Computed values

Cd2OSe (100) [Cmc21, #36], 3.7 Å film by HSE06 -> VBM depth below vacuum 6.46 eV